We ran r2SCAN on Y4SbAsS2 (P2/m) and found that its resistivity times mean free path along worst axis is 23.2 ×10⁻¹⁶ Ω m². We ran r2SCAN+rVV10 on Cu3FrS2 (P-3m1) and found that its nearest neighbours (Cu–S) is 2.16 Å and its nearest neighbours (Fr–S) is 3.57 Å. We ran r2SCAN on Cu2NaK3P2 (Pm) and found that its field gradient Vzz (Na) is 0.88 ×10²¹ V/m², its field gradient's asymmetry (Na) is 0.50, its quadrupole coupling size (Na) is 2.22 MHz, its highest NQR line (Na) is 1.16 MHz, its field gradient Vzz (Cu) is -9.97 ×10²¹ V/m² and its field gradient's asymmetry (Cu) is 0.10. We ran r2SCAN+rVV10 on VAgP2S6 (P2/c) and found that its magnetic moment is 0.00 μB/atom. When Ta6WMo (I4/mmm) is calculated with r2SCAN, the shear modulus is 55.4 GPa, the Young's modulus is 153 GPa, the Poisson ratio is 0.38, the density is 16.3 g/cm³, the hydrostatic bulk modulus is 221 GPa and the universal anisotropy index is 0.09. We ran r2SCAN on Ce2PoO6 (P-3m1) and found that its volume is 13.4 Å³/atom. When Ga2Pd2Ba (C2/c) is calculated with r2SCAN (remark: metallic, and in good metals electrons carry most of the heat), the bulk over shear modulus is 3.68, the longitudinal sound speed is 3.54 km/s, the transverse sound speed is 1.58 km/s, the mean sound speed is 1.78 km/s, the Debye temperature is 189 K and the minimum lattice thermal conductivity is 0.47 W/(m K). When Tl3Mg2MnCl9 (P-3m1) is calculated with HSE06, the calculated least direct gap is 4.99 eV and the calculated band gap with spin-orbit coupling is 4.61 eV. When IrTi3N (Pm-3m) is calculated with r2SCAN, the plasma frequency is 4.41 eV, the rms Fermi velocity is 4.11 ×10⁵ m/s and the resistivity times mean free path is 11.4 ×10⁻¹⁶ Ω m². When Sc2InC (P63/mmc) is calculated with r2SCAN, the resistivity times mean free path along worst axis is 548 ×10⁻¹⁶ Ω m². When Pd2ScSr (P4/mmm) is calculated with r2SCAN, the nearest neighbours (Sc–Pd) is 2.82 Å and the nearest neighbours (Sr–Pd) is 3.27 Å. We ran HSE06 on Pd6FeMg (P4/mmm) and found that its calculated band gap is 0.00 eV.